Computed values

ScVO2(SeO3)2 (P21/c), vanadium on the Sc site, in the growth regime where the defect forms most readily; r2SCAN with HSE06 band edges; formation energy (EF = Eg/2): 1.05 eV
ZnIn2Te3Se (P1), Zn-site Li, in the growth regime where the defect forms most readily; r2SCAN+rVV10 with HSE06 band edges; formation energy (EF = Eg/2): 0.32 eV
chalcopyrite ZnSnP2 (I-42d), Zn on Sn's site, in the growth that favours it most; r2SCAN with HSE06 band edges (remark: further charges may be stable); formation energy (EF = Eg/2): 0.52 eV
MoO3 (P63/m), O-site F, 6h site at (0.01, 0.28, 0.25), in equilibrium with the host's decomposition products; r2SCAN with HSE06 band edges (remark: further charges may be stable); formation energy (EF = Eg/2): 0.39 eV